DFT results

r2SCAN meta-GGA gives tetragonal CdPb3S2Se2 (space group I4/mmm, No. 139) a density of 7.472 g/cm³, a mean distance to the nearest neighbour of 2.895 Å, a lattice constant a of 5.977 Å, a lattice constant c of 11.89 Å, a mean distance from Pb to its 6 nearest neighbours of 3.011 Å and a mean distance from Cd to its 6 nearest neighbours of 2.912 Å.

DFT (PBE) predicts that InGa3Sb3As (space group Amm2) has a density of 5.316 g/cm³, a mean distance to the nearest neighbour of 2.619 Å, a lattice constant a of 4.392 Å, a lattice constant b of 8.761 Å, a lattice constant c of 12.41 Å and a mean distance from Sb to its 4 nearest neighbours of 2.713 Å.